Simulation summary

crystal & symmetry & theory & quadrupole coupling size (Sb) [MHz] & highest NQR line (Sb) [MHz] \\
\hline
Ca2NiSbO6 & P21/m & r²SCAN+U & 138 & 37.5 \\